First-principles data

At the r2SCAN ΔSCF on r2SCAN+rVV10 geometries level, an Al atom (bonded to 3 Cl, and to O of the surface) of intact adsorbed AlCl3 on bare (-111) surface of monoclinic ZrO2 (coverage 0.75 per nm²) (remark: its lab check passed, but had no case like this; its calibration, in a metal, may not carry over; at best metastable, as a reacted form is lower) shows an E_B(Al 2p3/2) (adsorbate-free surface E_vac = 0, calibrated to one experimental line) of 79.73 eV.

At the r2SCAN on r2SCAN+rVV10 geometries level, a Cl atom (bonded to Ti of the surface; one of 2 alike) of reacted SOCl2 (split into OS (on Ti) and 2 × Cl (on Ti)) on bare (100) face of TiN (coverage 0.86 per nm²) (remark: other products may be lower) shows a Bader effective charge of chlorine in the ground state of -0.63 e, a Bader charge on core-ionised Cl, counting the hole's positive charge of 0.01 e and a ΔN_Bader of the adsorbate (core-hole state minus ground state, overestimates charge transfer) of 0.50.

At the rev-vdW-DF2 level, atomic Al adsorbed on Al/Co-terminated CoAl(110) precovered with 5.5 P per nm² (0.91 nm² cell) (remark: this method missed its lab check on clean surfaces) shows a formation energy with respect to Al(s) of -0.58 eV and a ΔE_ads relative to the clean surface (positive = weaker adsorption) of -0.01 eV.

According to rev-vdW-DF2, Ru(CH3C(CH)C(CH2)CH3)(CO)3 adsorbed on the Al/Ru-terminated RuAl(110) surface (remark: this method missed its lab check) has a formation energy relative to Ru(s), CH4(g), H2O(g) and H2(g) of 7.77 eV.

According to r2SCAN, a Zn atom (bonded to 4 O at 1.93 to 2.02 Å) in a-InZnO (In:Zn = 1:5) (defect-free, quenched sample 3) (remark: such values missed their lab check; a learned potential made the glass) has a ⁶⁷Zn quadrupolar coupling constant C_Q of -15.1 MHz and a η (EFG) of 0.67.

According to r2SCAN+rVV10, one CO molecule in As2Se3 in non-crystalline form (at one cell's bottleneck, centred 2.17 Å from the nearest atom of the undisturbed glass, closest contact C to Se 3.07 Å, at the transition state) (remark: a learned potential made the glass) has an ω_harm of the guest (highest mode, fixed host) of 2140 cm⁻¹, a 2nd highest harmonic vibrational wavenumber of the guest in the rigid glass of 180 cm⁻¹, a 3rd highest harmonic frequency from the guest-only partial Hessian of 140 cm⁻¹, a 4th highest harmonic vibrational wavenumber of the guest in the rigid glass of 100 cm⁻¹ and a 5th highest harmonic vibrational wavenumber of the guest in the rigid glass of 80 cm⁻¹.

According to r2SCAN, vacancy-mediated Ag diffusion in MoC (P-6m2) (on Mo's site, paired with a vacancy of Mo) has a QTAIM (Bader) net atomic charge of Ag at the saddle point of 0.26 e, an Ag magnetic moment at the saddle point of 0 Bohr magnetons, a transition-state relaxation volume of 1.9 Å³, a shortest Ag-C interatomic distance at the saddle point of 2.17 Å and a shortest Ag-Mo interatomic distance at the saddle point of 2.54 Å.

At the r2SCAN+rVV10 level, h-BN-like GaN with 16.7% Sb substitution on the cation sublattice, layers constrained to be planar (stress-free, one quasi-random Ga40Sb8N48 cell) shows a unit-cell volume per cation site of 25.26 Å³ and a c-to-a ratio of 1.648.

According to PBEsol at r2SCAN's lattice, the (Si_Y + N_O) complex in cubic Y2O3 (charge +4, C1 symmetry) has a ⟨d(Si–O)⟩ over 3 O neighbors of the defect Si of 1.648 Å and a ⟨d(N–O)⟩ over 2 O neighbors of the defect N of 1.461 Å.

At the detailed balance with unit sticking on r2SCAN+rVV10//rev-vdW-DF2 level, surface fragment Al(Me-amd)I2 on the Al/Ni-terminated (110) face of NiAl (Me-amd: N,N'-dimethylacetamidinate) (remark: the same calculation in rev-vdW-DF2 missed its lab check on binding energies; some starts fell apart, so it may be short-lived) shows a base-10 logarithm of the desorption rate constant in s⁻¹ at 200 °C of 0.9.

According to r2SCAN + a Boltzmann size-effect model, MoCo2B4 (Immm) ((011) top surface, current along [100], single crystal with fully diffuse surfaces) (remark: not checked against measurements; its bulk resistivity comes from a calculation that missed its lab check) has a resistivity of a 5 nm wide square wire at 295 K of 38.0 μΩ cm, a resistivity of a 10 nm wide square wire at 295 K of 24.3 μΩ cm and a resistivity of a 20 nm wide square wire at 295 K of 17.2 μΩ cm.

At the RPBE level, P diffusion along the [1-100] symmetric tilt boundary with a (11-22) boundary plane in hcp Ru (remark: the same calculation in r2SCAN missed its lab check) shows an energy of P in the substitutional position above its ground-state configuration there of 0.00 eV, a relative energy of the substitutional P–vacancy pair on Ru sites, referenced to the most stable P state there of 1.50 eV and an E(P interstitial or interstitialcy) − E(most stable P state there) of 0.34 eV.

According to PBEsol ΔSCF on r2SCAN+rVV10 geometries, a surface Hf atom (bonded to 6 O; 0.9 Å below the adsorbate-free surface's top heavy atom) beside intact adsorbed Ru(EtCp)2 on bare (001) surface of monoclinic HfO2 (coverage 0.95 per nm²) (remark: its lab check passed, but had no case like this; the surface is metastable, as it has a lower form; partly dissociated, with a bond stretched by over 18%; its calibration, in a metal, may not carry over; a bond of the surface opens; less sure, as electrons probably drifted into a level that the hole pulls down; less sure for a transition metal in a compound) has an E_B(Hf 4f7/2) (adsorbate-free surface E_vac = 0, calibrated to one experimental line) of 21.63 eV.

According to r2SCAN, an O atom (bonded to 2 In and 2 Ga; 2.56 Å from the defect) at an O vacancy holding one H (charge -1; as H on metal; the missing O was bonded to 3 In and 1 Ga; nearest metals In at 1.9 Å, In at 2.0 Å, Ga at 2.1 Å, In at 2.7 Å and Ga at 3.7 Å) in amorphous In-Ga oxide (In:Ga = 3:1) (remark: such values missed their lab check; a learned potential made the glass; it may ionize in a larger cell; metals trap two of the electrons, and in HSE06 such forms are almost never as stable as charge +1) has a ¹⁷O QCC (C_Q) of 1.96 MHz and a η (EFG) of 0.76.

According to PBEsol, the band of the O-C stretch of CH3 bonded to O (mixed with the Si-O stretch of O bonded to C and Si; 3 modes per cell) at the reacting site after the step O-H* + Si(nPr)(OMe)3 → O-Si(OMe)3* + C3H8 on amorphous SiO2 slab bearing 4.1 OH per square nanometer of surface (1.5 nm² cell) (remark: such values missed their lab check in r2SCAN+rVV10; one small patch, and a learned potential made the glass; the product may have lower forms) has an intensity-weighted harmonic frequency ΣI_iω_i/ΣI_i of 1085 cm⁻¹.

At the HSE06 on r2SCAN geometries level, a Zn atom (bonded to 4 O at 1.94 to 2.01 Å) in a-GaZnO (Ga:Zn = 2:1) (defect-free, quenched sample 4) (remark: such values missed their lab check; a learned potential made the glass) shows a ⁶⁷Zn quadrupolar coupling constant C_Q of 9.2 MHz.

At the r2SCAN level, the (Zn_Ga + As_Ga) complex in cubic GaAs (charge +1, atom: Zn with 4 As at 2.42 to 2.48 Å, part of the defect) shows a ground-state partial charge on zinc from Bader analysis of 0.55 e.

At the r2SCAN on HSE06 geometries level, a Cr_Al center in w-AlN (charge +1, spin 1, about C3v symmetry, nucleus: Al with 4 N at 1.88 to 1.92 Å, 4.95 Å from the atom with the most spin) (remark: the isotropic part lacks core polarization) shows an isotropic ²⁷Al HFCC of 0.09 MHz and a b(²⁷Al) = (A_∥ − A_iso)/2 of 0.14 MHz.

At the r2SCAN+rVV10 level, the reaction O-H* + Sn(OMe)4 → O-Sn(OMe)3* + MeOH (first ligand exchange) on hydroxylated α-Al2O3(0001) (15.3 bridging OH nm⁻²) (1.37 nm² cell) (remark: this method missed its lab check on barriers; the path ends above the lowest product, and the step's own rise may be far lower) shows an overall energy barrier including desorption (largest rise from any state to a subsequent one) of 0.80 eV.

According to HSE06, O_i near the a-HfO2/a-InGaZn4O7 interface (0.1 Å into the amorphous HfO2 from interface 2, bonded to 1 O at charge +2, bonded to 2 Hf + 1 In at charge -2) (remark: one site in one model; the defect moves or rebonds away from this site; not converged with the cell's size; this method missed its lab check; includes rebonding) has a total mass-weighted displacement, 0/-2 of 17.6 amu^½ Å.

At the rev-vdW-DF2 level, an ordered monolayer of the amine C12H27N (R-NH2 → RNH2*, R = dodecyl) on adsorbate-free Ag(111) surface (remark: this kind of calculation missed its lab check; at one density or more, not every molecule is bonded to the surface) shows a molecular areal density of lowest energy per molecule (candidates 3.97, 4.63 and 5.56) of 5.56 molecules/nm².

At the r2SCAN on r2SCAN+rVV10 geometries level, one H2 molecule in La2Si2O7 in non-crystalline form (at one cell's lowest site, centred 2.39 Å from the nearest atom of the undisturbed glass, closest contact H to O 2.21 Å) (remark: not checked against measurements; a learned potential made the glass) shows a binding energy of the dissolved species in the host (free gas as zero, negative if bound) of 0.20 eV.

At the r2SCAN+rVV10 level, a freestanding (100)-oriented rutile GeO2 (P42/mnm) film 6 cation layers thick (2×2 cell, with 3 H2O taken up on each face per 51 Å² cell) (remark: not checked against measurements) shows a tensile surface stress along the 5.75 Å in-plane lattice vector (compression negative) of 3.88 N/m, a surface stress component perpendicular to the 5.75 Å axis (positive in tension) of -0.45 N/m and a magnitude of the surface stress f_xy (x along the 5.75 Å cell edge) of 0.00 N/m.

At the RPBE//rev-vdW-DF2 level, the reaction Zn(iPr-amd)(C2H5)* → Zn(iPr-amd)* + C2H5* on Co(0001) (iPr-amd: N,N'-diisopropylacetamidinate) (remark: this method puts whole depositions too far uphill) shows a surface reaction energy ΔE, each adsorbate in its own cell of 0.10 eV.